DFT results

LiTlO in R-3m, No. 166 by HSE06 => calculated band gap 1.94 eV
Tl4NbMoS4 in Pm, No. 6 by rev-vdW-DF2 => calculated band gap 0.00 eV
TiSe3 in P21/m, No. 11, non-spin-polarized by r²SCAN+rVV10 => calculated band gap 0.18 eV
PbAl2S4 in Cccm by HSE06 => calculated band gap 3.48 eV